First-principles data

With r2SCAN, we obtain for Hf3PdAl3Ge2 (hafnium palladium aluminum germanide) (P-62m, no. 189) a 400–700 nm absorption cross section per volume of a sphere in water in the small-particle limit of 12 μm²/μm³ and a 700–1350 nm absorption cross section per volume of a sphere in water in the small-particle limit of 4.8 μm²/μm³.
With r2SCAN, we obtain for the La-In-Sn compound La2InSn9 (P4/mmm, no. 123) a 400–700 nm absorption cross section per volume of a sphere in water in the small-particle limit of 9.6 μm²/μm³ and a 700–1350 nm absorption cross section per volume of a sphere in water in the small-particle limit of 1.6 μm²/μm³.
Calculations on ordered Mg0.5Zn2.5Pd (Pbam, no. 55) with r2SCAN yield a 400–700 nm absorption cross section per volume of a sphere in water in the small-particle limit of 23 μm²/μm³ and a 700–1350 nm absorption cross section per volume of a sphere in water in the small-particle limit of 1.8 μm²/μm³.
Calculations on the Nb-Pd-Zn compound NbPdZn2 (P4/mmm, no. 123) with r2SCAN yield a 400–700 nm absorption cross section per volume of a sphere in water in the small-particle limit of 18 μm²/μm³ and a 700–1350 nm absorption cross section per volume of a sphere in water in the small-particle limit of 4.7 μm²/μm³.
With r2SCAN, we obtain for the La-Ni-Ag-Sn compound La2Ni3AgSn4 (P-4m2, no. 115) a 400–700 nm absorption cross section per volume of a sphere in water in the small-particle limit of 18 μm²/μm³ and a 700–1350 nm absorption cross section per volume of a sphere in water in the small-particle limit of 8.2 μm²/μm³.
With r2SCAN, we obtain for Ti3W3B4 (Amm2) a 400–700 nm absorption cross section per volume of a sphere in water in the small-particle limit of 11 μm²/μm³ and a 700–1350 nm absorption cross section per volume of a sphere in water in the small-particle limit of 4.5 μm²/μm³.
Calculations on the Cu-Ag-Al compound Cu2AgAl (Pmmn, no. 59) with r2SCAN yield a 400–700 nm absorption cross section per volume of a sphere in water in the small-particle limit of 28 μm²/μm³ and a 700–1350 nm absorption cross section per volume of a sphere in water in the small-particle limit of 1.7 μm²/μm³.
Calculations on ScPd5Te (scandium palladium telluride) (P4/mmm, no. 123) with r2SCAN yield a 400–700 nm absorption cross section per volume of a sphere in water in the small-particle limit of 15 μm²/μm³ and a 700–1350 nm absorption cross section per volume of a sphere in water in the small-particle limit of 3.0 μm²/μm³.
With r2SCAN, we obtain for CaPt3As (calcium platinum arsenide) (P4/nmm, no. 129) a 400–700 nm absorption cross section per volume of a sphere in water in the small-particle limit of 16 μm²/μm³ and a 700–1350 nm absorption cross section per volume of a sphere in water in the small-particle limit of 4.7 μm²/μm³.
Calculations on the Mo-Rh-Pt compound MoRh2Pt (Amm2, no. 38) with r2SCAN yield a 400–700 nm absorption cross section per volume of a sphere in water in the small-particle limit of 5.7 μm²/μm³ and a 700–1350 nm absorption cross section per volume of a sphere in water in the small-particle limit of 2.5 μm²/μm³.
Calculations on Sn3As2Te6 (P-3, no. 147) with r2SCAN+rVV10 yield a 400–700 nm absorption cross section per volume of a sphere in water in the small-particle limit of 9.5 μm²/μm³ and a 700–1350 nm absorption cross section per volume of a sphere in water in the small-particle limit of 2.8 μm²/μm³.
Calculations on the Ni-Cu-Au compound Ni2Cu8Au (C2/m, no. 12) with r2SCAN yield a 400–700 nm absorption cross section per volume of a sphere in water in the small-particle limit of 21 μm²/μm³ and a 700–1350 nm absorption cross section per volume of a sphere in water in the small-particle limit of 4.0 μm²/μm³.
Calculations on the La-Rh-Au compound La3Rh7Au2 (R-3m, no. 166) with r2SCAN yield a 400–700 nm absorption cross section per volume of a sphere in water in the small-particle limit of 14 μm²/μm³ and a 700–1350 nm absorption cross section per volume of a sphere in water in the small-particle limit of 3.5 μm²/μm³.
Calculations on the Cr-Mn-Ni compound Cr2MnNi9 (P4/mmm, no. 123) with r2SCAN yield a 400–700 nm absorption cross section per volume of a sphere in water in the small-particle limit of 10 μm²/μm³ and a 700–1350 nm absorption cross section per volume of a sphere in water in the small-particle limit of 4.8 μm²/μm³.
Calculations on the Sc-Ti-Pd compound Sc5TiPd6 (Immm, no. 71) with r2SCAN yield a 400–700 nm absorption cross section per volume of a sphere in water in the small-particle limit of 27 μm²/μm³ and a 700–1350 nm absorption cross section per volume of a sphere in water in the small-particle limit of 6.5 μm²/μm³.
With r2SCAN, we obtain for the Ca-Au-Zn compound CaAu2Zn3 (P6/mmm, no. 191) a 400–700 nm absorption cross section per volume of a sphere in water in the small-particle limit of 28 μm²/μm³ and a 700–1350 nm absorption cross section per volume of a sphere in water in the small-particle limit of 2.7 μm²/μm³.
Calculations on the Ti-Nb-Rh compound Ti4NbRh3 (P4/mmm, no. 123) with r2SCAN yield a 400–700 nm absorption cross section per volume of a sphere in water in the small-particle limit of 12 μm²/μm³ and a 700–1350 nm absorption cross section per volume of a sphere in water in the small-particle limit of 4.5 μm²/μm³.
Calculations on ScYTeS (R3m, no. 160) with r2SCAN yield a 400–700 nm absorption cross section per volume of a sphere in water in the small-particle limit of 21 μm²/μm³ and a 700–1350 nm absorption cross section per volume of a sphere in water in the small-particle limit of 8.0 μm²/μm³.
Calculations on the Ta-V-W compound Ta2VW (Fm-3m, no. 225) with r2SCAN yield a 400–700 nm absorption cross section per volume of a sphere in water in the small-particle limit of 13 μm²/μm³ and a 700–1350 nm absorption cross section per volume of a sphere in water in the small-particle limit of 4.6 μm²/μm³.
Calculations on Y3P2Se (I4/mmm, no. 139) with r2SCAN yield a 400–700 nm absorption cross section per volume of a sphere in water in the small-particle limit of 9.8 μm²/μm³ and a 700–1350 nm absorption cross section per volume of a sphere in water in the small-particle limit of 19 μm²/μm³.
Calculations on ordered YTe0.5S0.5 (R3m, no. 160) with r2SCAN+rVV10 yield a 400–700 nm absorption cross section per volume of a sphere in water in the small-particle limit of 23 μm²/μm³ and a 700–1350 nm absorption cross section per volume of a sphere in water in the small-particle limit of 7.4 μm²/μm³.
With r2SCAN, we obtain for the Ag-Ga compound Ag6Ga (R-3m, no. 166) a 400–700 nm absorption cross section per volume of a sphere in water in the small-particle limit of 30 μm²/μm³ and a 700–1350 nm absorption cross section per volume of a sphere in water in the small-particle limit of 1.3 μm²/μm³.
With r2SCAN+rVV10, we obtain for HfTe3 (hafnium telluride) (Cmcm, no. 63) a 400–700 nm absorption cross section per volume of a sphere in water in the small-particle limit of 13 μm²/μm³ and a 700–1350 nm absorption cross section per volume of a sphere in water in the small-particle limit of 4.5 μm²/μm³.
With r2SCAN, we obtain for the V-W-Al compound V8W3Al (R3m, no. 160) a 400–700 nm absorption cross section per volume of a sphere in water in the small-particle limit of 9.5 μm²/μm³ and a 700–1350 nm absorption cross section per volume of a sphere in water in the small-particle limit of 3.5 μm²/μm³.